Computed values

DD-r²SCAN run on tetragonal O3SrTi, rhenium replacing titanium (Re(Ti)), net spin 0 μB at charge +3 and 1 μB at charge +2 (remark: depends on the cell's size; may include a distortion of the host itself) finished: generalised configuration coordinate offset ΔQ between the +3 and +2 charge states = 1.64 amu^½ Å, largest single-atom relaxation between charge states +3 and +2 = 0.09 Å
HISS run on an O vacancy with added N near the interface of amorphous SiO2 on amorphous InGaZnO4, 1.3 Å into the amorphous InGaZnO4 from interface 1 (remark: one site in one model; a metastable level in HSE06; the glass itself may hold the carrier; the passivant doesn't stay bonded at the defect; includes a wider rearrangement of the stack; an unsure charge correction; the same calculation in HSE06 missed its lab check) finished: +4/+3 trap level above the valence band edge of amorphous InGaZnO4 = 3.35 eV
TASK on r²SCAN geometries run on In2O3 (Ia-3) doped on In sites at an atomic ratio B/(B + In) = 6.25% (1.9×10²¹ cm⁻³), periodic array of neutral dopants, site beside 6 O, at the undoped r2SCAN lattice, site symmetry 1, no spin-orbit coupling (remark: not checked against measurements; another form is close in energy, and other methods may prefer it) finished: dopant-induced VB edge shift (host-core reference) = 0.060 eV, retained spectral weight at the valence band maximum (VBM) = 52 %, B share of the VB edge = 0.0 %, conduction-band shift ΔEc relative to the undoped crystal, aligned at the host cores = 0.089 eV, retained spectral weight at the conduction band minimum (CBM) = 90 %, B character of the CBM = 0.7 %
HSE06 ΔSCF on HSE06+D3(BJ) geometries run on amorphous HfO2 on monolayer MoS2, O atom (bonded to 4 Hf at 2.02 to 2.70 Å; 2.3 Å from the defect's centre; 4.7 Å into the amorphous HfO2 from the interface) at an O vacancy (charge 0; 5.1 Å into the amorphous HfO2 from the interface) in a stack (remark: atoms' shifts narrowly missed their lab check; one small model of the interface) finished: O 1s core-level shift (CLS) referenced to the same atom in the defect-free cell = 0.04 eV
r²SCAN run on amorphous indium gallium zinc oxide with an atomic ratio of In:Ga:Zn = 2:3:1, Zn atom (bonded to 4 O; 3.43 Å from the defect) at an O vacancy (charge +2; the missing O was bonded to 1 In and 2 Ga; nearest metals Ga at 2.4 Å, In at 2.5 Å, Ga at 3.4 Å, In at 3.4 Å and Ga at 3.4 Å) (remark: not checked against measurements; a learned potential made the glass; includes a lasting rearrangement of the glass; without the cell's charged background, about 0.2 eV higher per unit of positive charge; with the core hole its sign may differ) finished: initial-state ΔBE(Zn 1s) vs. the Zn mean in the defect-free film = -0.41 eV, Zn 1s binding energy shift in the initial-state approximation, relative to the same atom without the defect = -0.14 eV
r²SCAN run on Be/Ti co-doped rocksalt AlN with 16.7% Be and 16.7% Ti on the cation sites, stress-free, one quasi-random Al32Be8Ti8N48 cell (remark: not checked against measurements) finished: a-axis lattice constant = 4.066 Å
RPBE on rescaled r²SCAN geometries run on NiSi [Pnma], Ge-C pair (Ge on Si's site and C off-centre on a vacant Ni site), MnP type structure, 96-site supercell, 3.04 Å apart, on lattice sites 2.39 Å apart, sharing no host neighbours, C beside 4 Si and 1 Ni (remark: not checked against measurements; may include binding to the vacancy beside C) finished: binding energy (positive for attraction) = 0.150 eV
rev-vdW-DF2 run on the reaction H2O* → OH* + H* on Ru(10-15) precovered with 0.6 cymene per nm², 1.69 nm² cell, cymene: p-cymene (remark: this method missed its lab check on clean surfaces' barriers; the search may have missed a lower arrangement of the layer; the clean surface's cell may differ in width) finished: difference in gas-referenced transition-state energy between the covered and clean surfaces (covered − clean) = 0.21 eV
r²SCAN run on Cl substituting for Co at the coincidence interface of Si-terminated CoSi2(111) with Si-terminated 3C-SiC(111), substituting on the most open Co site, one solute atom per 1.10 nm², matched at 9:13 surface cells, rotated by 13.9°, SiC strained by 1.5% and 1.5% (remark: not checked against measurements; an idealized interface, with no sites tried inside the SiC; a lower, rearranged form isn't counted; the solute relaxes over 1 Å off that site) finished: E_seg vs. substitutional solute in bulk CoSi2 (E_seg < 0: segregation favored) = -0.16 eV
RPBE//r²SCAN+rVV10 run on 17.7 O per nm² adsorbed on fully H-capped Ge(110) (one H on every topmost Ge), reaction 1/2 O2(g) → O(surface), 1.36 nm² cell (remark: r2SCAN+rVV10 missed its lab check on metals; a rebuilt layer, which a real surface needn't reach) finished: cumulative average reaction energy up to this coverage, starting from zero = -2.21 eV, interval-averaged reaction energy (coverage from 8.8/nm² to the current coverage) = -2.01 eV
r²SCAN on HSE06 geometries run on AlN, scandium–titanium defect pair (Sc(Al)–Ti(Al)), charge -1, spin 1, about Cs symmetry, nucleus: Ti with 4 N at 2.03 to 2.22 Å, part of the defect and with the most spin (remark: not checked against measurements) finished: ⁴⁷Ti quadrupolar coupling constant = 17.2 MHz
PBEsol on HSE06 geometries run on HfO2 [Pca21], Sr on Hf's site next to Sr on Hf's site, charge 0, spin 1, about C1 symmetry, nucleus: O with 2 Hf at 2.02 to 2.07 Å, 1 O at 2.23 Å and 1 Sr at 2.57 Å, 3.14 Å from the atom with the most spin (remark: the electron may be partly the host's own) finished: ¹⁷O hyperfine coupling (Axx + Ayy + Azz)/3 = -15.2 MHz, ¹⁷O anisotropic HFCC A_aniso (A∥ = A_iso + 2A_aniso) = -33.9 MHz, ¹⁷O CQ = -6.94 MHz, net unpaired spin inside the atomic Voronoi polyhedron = 0.443 electrons
rev-vdW-DF2 run on bare Al(111) surface, band of the rock of CH3 bonded to N (the highest in wavenumber of 3 such; one mode per cell) at the reacting site before the step SiMe3* → SiMe2* + Me* (earlier: SiMe3(NMe2) dissociates at its bond to NMe2), 1.1 nm² cell (remark: not checked against measurements) finished: infrared intensity I⊥ (per cell, field perpendicular to the surface plane) = 1.4 km/mol
r²SCAN run on amorphous indium gallium zinc oxide with an atomic ratio of In:Ga:Zn = 2:1:1, Ga atom (bonded to 5 O; 3.35 Å from the defect) at an O vacancy with one H 2.6 Å away (charge -1; as H on metal; the missing O was bonded to 3 In; the metals nearest to the vacant site are In at 1.7 Å, In at 1.8 Å, In at 2.3 Å, In at 3.1 Å and Ga at 3.4 Å) (remark: such values missed their lab check; a learned potential made the glass; it may ionize in a larger cell; metals trap two of the electrons, and in HSE06 such forms are almost never as stable as charge +1; the sign means little, as η is near 1) finished: NQCC C_Q for Ga-71 = 17.3 MHz, ηQ = 0.92
r²SCAN run on Ga2O3 with an amorphous structure, Ga atom (bonded to 5 O; 3.58 Å from the defect) at an O vacancy with one H 2.9 Å away (charge -1; as H on metal; the missing O was bonded to 3 Ga; the metals nearest to the vacant site are Ga at 1.3 Å, Ga at 1.6 Å, Ga at 2.6 Å, Ga at 3.5 Å and Ga at 3.5 Å) (remark: not checked against measurements; a learned potential made the glass; metals trap two of the electrons; without the cell's charged background, about 0.2 eV higher per unit of positive charge; with the core hole its sign may differ) finished: initial-state ΔBE(Ga 1s) vs. the Ga mean in the defect-free film = -0.24 eV, Ga 1s binding energy shift in the initial-state approximation, relative to the same atom without the defect = -0.04 eV
r²SCAN run on ZrSi2 [Cmcm], P migration by the interstitial mechanism, at rest P takes a site of Si and pushes that atom out, at the highest saddle for diffusion along [100], P next to 5 Si and 2 Zr finished: energy ħω of the lower of the two P modes transverse to the diffusion path (frozen lattice) = 33 meV, higher P vibrational frequency ħω normal to the jump path in a rigid host lattice = 38 meV